Computed values

r2SCAN gives Cs4SnPb3Br12 [Im-3m] a V/N of 41.3 Å^3/atom. vdW-DF-cx gives a freestanding sheet of MoTiTe4 [Pmn2_1, #31] (1L) (remark: doubtful: it includes the strain energy of another functional's geometry) a ΔH_f of -0.25 eV atom⁻¹. r2SCAN predicts that a neutral V vacancy (site 2 of 3) in TaVN2 [P3] (36-atom cell, from the pure elements) has a defect formation enthalpy ΔH_f of 5.15 eV. PBEsol gives a (010)-oriented surface of ordered Sc0.5In0.5N [C2/m, #12] (8.1 Å thick film) a calculated band gap E_g of 0.00 eV. PBEsol predicts that a chlorine-for-selenium substitution (Cl_Se) in ordered ZnSe0.5S0.5 [P-4m2, #115] (+2% biaxial strain in the (001) plane, 1/8 doping) has a lattice parameter along the a axis of 3.966 Å, a c-axis lattice parameter of 5.433 Å, an average distance from the dopant site to its 4 nearest neighbors of 2.582 Å and a change in cell volume per atom of 1.205 %. LDA gives B substituting for C in siderite (FeCO3) [R-3c] (25% B) a DOS near E_F (about ±0.4 eV) of 0.653 states/eV per atom, a spin polarisation of the electronic states near the Fermi level of -99.03 %, a total spin moment per cell of 17 μB and a largest single-site spin moment (m_max) of 3.520 μB. r2SCAN gives a neutral oxygen-site vacancy (V_O) (next to 1 Ge, 1 Hf and 1 Sn) in ordered HfSn0.5Ge0.5O4 [Immm, #71] (36 atoms per supercell, pure elements as reference) a defect formation enthalpy ΔH_f of 4.73 eV. PBE+D3(BJ) predicts that a freestanding sheet of TiZrHfS6 [R3, #146] (2-layer) has a cleavage energy E_cl of 0.45 J/m2. PBE+D3 gives a neutral oxygen-site vacancy (V_O) (next to 2 Cu) in Cu5Na3O4 [Cm, #8] (24 atoms per supercell, pure elements as reference) a defect formation enthalpy ΔH_f of 3.89 eV. PBE predicts that a neutral germanium-site vacancy (V_Ge) (site 4 of 5) in Sn6Ge5Si [P1, #1] (24 atoms per supercell, pure elements as reference) has a defect formation enthalpy ΔH_f of 2.19 eV. LDA gives ordered Al0.75In0.25 [I4/mmm, #139] (remark: doubtful: it includes the strain energy of another functional's geometry) a ΔH_f of 0.13 eV atom⁻¹. PBEsol predicts that the (100) surface of TiWGe2Si2 [C2] (4.2 Å film) has a work function φ of 4.70 eV.